According to scattering in proportion to the density of states in r2SCAN with spin-orbit coupling, AuTe2Cl in Cmcm (temperature: 300) has an undoped Seebeck coefficient at 300 K (scattering rate proportional to the DOS) of 51 μV K⁻¹.

According to scattering in proportion to the density of states in r2SCAN with spin-orbit coupling, Bi2SCl in R-3m (temperature: 300) has an undoped Seebeck coefficient at 300 K (scattering rate proportional to the DOS) of 20 μV K⁻¹.

At the scattering in proportion to the density of states in r2SCAN with spin-orbit coupling level, ordered K0.5Li0.5HgAs in P-3m1 (temperature: 300) shows an undoped Seebeck coefficient at 300 K (scattering rate proportional to the DOS) of -92 μV K⁻¹.

At the scattering in proportion to the density of states in r2SCAN with spin-orbit coupling level, Bi2SeCl in R-3m shows an undoped Seebeck coefficient at 300 K (scattering rate proportional to the DOS) of 25 μV K⁻¹, a thermoelectric power for 10²⁰ electrons/cm³ at 300 K assuming a relaxation time inversely proportional to the density of states of -70 μV K⁻¹ and a thermopower at p = 10²⁰ cm⁻³ and T = 300 K with a scattering rate proportional to the density of states of 86 μV K⁻¹.

According to scattering in proportion to the density of states in PBEsol with spin-orbit coupling, Li2TbIn in Fm-3m (temperature: 300) has an undoped Seebeck coefficient at 300 K (scattering rate proportional to the DOS) of -15 μV K⁻¹.

At the scattering in proportion to the density of states in r2SCAN with spin-orbit coupling level, LiTb3SnTe3 in Pm-3m (temperature: 300) shows an undoped Seebeck coefficient at 300 K (scattering rate proportional to the DOS) of -26 μV K⁻¹.

At the scattering in proportion to the density of states in PBEsol with spin-orbit coupling level, Li2TbAl in Fm-3m (temperature: 300) shows an undoped Seebeck coefficient at 300 K (scattering rate proportional to the DOS) of -31 μV K⁻¹.

At the scattering in proportion to the density of states in r2SCAN with spin-orbit coupling level, ordered Na0.5Li0.5HgAs in P-3m1 (temperature: 300) shows an undoped Seebeck coefficient at 300 K (scattering rate proportional to the DOS) of -88 μV K⁻¹.